{"formula": "formation of Al(CH3CH(CH2)CH3)* and (Cp)* from Al(CH3CH(CH2)CH3)(Cp)* on Al3Sc(111) with a terminating layer of Al and Sc atoms", "xc": "RPBE//rev-vdW-DF2", "activation barrier relative to the adsorbed reactant [eV]": 0.15}